Within DFT (PBEsol), the (11-20) surface of Al2CS (R3m) (3.4 Å film) is found to have an electron affinity (EA) of 3.05 eV.